Calculated properties

LaAgGa3 (I4mm) | DFT (r2SCAN) | volume per atom: 21 A^3/atom
AgZn3 (P-6m2) | DFT (r2SCAN) | volume per atom: 15 A^3/atom